Calculated properties

According to r2SCAN with HSE06 band edges, the O self-interstitial in orthorhombic BaSbO(BO3) (space group Pnma, no. 62) (remark: further charges may be stable) has a trap level Et − Ev (2−/0) of 2.56 eV and a trap depth Ec − Et (2−/0) of 2.28 eV.

At the hybrid DFT (HSE06) level, a P-on-Al antisite defect in tetragonal Al2AsP (space group P-4m2, no. 115) shows a trap level Et − Ev (+/2+) of 1.05 eV, a trap depth Ec − Et (+/2+) of 0.87 eV, a trap level Et − Ev (0/+) of 1.42 eV and a trap depth Ec − Et (0/+) of 0.50 eV.

According to r2SCAN+rVV10, trigonal BSe (space group P-3m1, no. 164) has a layer exfoliation energy of 16.3 meV/Å^2, an exfoliation energy of 37 meV atom⁻¹, an exfoliation energy E_exf referenced to a more stable stacking sequence of 17.7 meV/Å^2 and an ionisation energy I of the free-standing layer of 5.91 eV.

At the r2SCAN+U level, the (10-17) surface of ZnMnO3 (space group R-3) (ending in O over ZnO and Mn) shows a γ_surf of 1.04 J/m^2.